DFT results

Formula, Symmetry, Case, Functional, Seebeck coefficient at 600 K and a carrier concentration of 1e+18 cm⁻³ [uV/K], Seebeck coefficient at 600 K and a carrier concentration of 1e+19 cm⁻³ [uV/K], Seebeck coefficient at 600 K and a carrier concentration of 1e+20 cm⁻³ [uV/K], Seebeck coefficient at 600 K and a carrier concentration of 1e+21 cm⁻³ [uV/K]
La2O2Te, I4/mmm, holes, HSE06 with spin–orbit coupling, 672, 476, 295, 140